Ti (0001)/AlTi$_{4}$N$_{3}$ (0001) stack
functional: r²SCAN+rVV10
work of separation W$_{sep}$: 4.84 J/m²
d$_{min}$ (film–substrate): 2.93 Å
work function difference (Ti minus AlTi$_{4}$N$_{3}$): -0.277 eV

In (001)/SnS$_{2}$ monolayer
functional: r²SCAN+rVV10
unrelaxed interfacial cleavage energy: 0.584 J/m²
interface distance d: 2.66 Å
work function Φ of the contact: 4.06 eV
vacuum level change (sheet-covered minus bare surface): 1.04 eV

AuLu/a-SiO$_{2}$
functional: r²SCAN with HSE06 band edges
remark: a learned potential made the glass; doubtful
Schottky barrier to the valence band: 5.60 eV

Ca/InAlAs$_{2}$ (110)
functional: r²SCAN
areal energy density of the interface: -2.48 J/m²

Na3Sb(10-10) (P63/mmc)/Cu2ZnGeS4(103) (I-42m) heterointerface
functional: r²SCAN+rVV10 with HSE06 band edges
valence band step from Cu$_{2}$ZnGeS$_{4}$ to Na$_{3}$Sb: 0.687 eV
conduction band step from Cu$_{2}$ZnGeS$_{4}$ to Na$_{3}$Sb: -0.0869 eV

HfS$_{2}$ (0001)/Si$_{2}$N$_{2}$O (110) stack
functional: r²SCAN+rVV10
work of separation W$_{sep}$: 0.298 J/m²
d$_{min}$ (film–substrate): 2.50 Å
interfacial dipole energy: -0.947 eV

Mg2VN3 (space group Cmc21)
functional: r²SCAN
crystal density: 3.27 g cm⁻³
decomposition energy (negative if stable): -116 meV/atom
cohesive energy: 4.90 eV per atom

wülfingite (H$_{2}$O$_{2}$Zn)
functional: r²SCAN+rVV10
r2SCAN+rVV10 work of adhesion W$_{ad}$ with Ag(111): 0.92 J/m²

LuRh$_{2}$ (110)/Ta$_{6}$S (100) stack
functional: r²SCAN+rVV10
work of separation W$_{sep}$: 4.51 J/m²
d$_{min}$ (film–substrate): 2.35 Å
work function difference (LuRh$_{2}$ minus Ta$_{6}$S): 0.223 eV

P-43m Cu3TaS4(100) on Fd-3m MgAl2O4(100), fit 2
functional: r²SCAN+rVV10
d$_{min}$ (film–substrate): 1.94 Å

AgMn/a-HfO$_{2}$
functional: r²SCAN
remark: a learned potential made the glass; this method failed a lab check: effective work function on HfO₂
Φ$_{m}$,eff: 3.95 eV

Na$_{2}$Se (110)/Si (100) stack, lattice match 3
functional: r²SCAN+rVV10
d$_{min}$ (film–substrate): 2.33 Å
interfacial dipole energy: -1.81 eV

Ta$_{3}$Ir/a-HfO$_{2}$
functional: r²SCAN with HSE06 band edges
remark: a learned potential made the glass; doubtful
Schottky barrier to the valence band: 4.10 eV

Ge$_{2}$Nb (space group I4/mmm, no. 139)
functional: r²SCAN
cell volume per atom: 16.3 A^3/atom

ThTe (110)/InOF (100)
functional: r²SCAN+rVV10 with HSE06 band edges
remark: this method failed a lab check: a barrier's change between two metals on one substrate
Schottky barrier to the conduction band: -0.659 eV
Schottky barrier to the valence band: 3.80 eV

CdSe/Cd0.625Mg0.375Se0.875Te0.125 on InP(001)
functional: HSE06 with spin–orbit coupling
conduction band step from CdSe to Cd$_{0.625}$Mg$_{0.375}$Se$_{0.875}$Te$_{0.125}$: 0.479 eV
calculated energy gap of CdSe: 1.30 eV
calculated energy gap of Cd$_{0.625}$Mg$_{0.375}$Se$_{0.875}$Te$_{0.125}$: 1.67 eV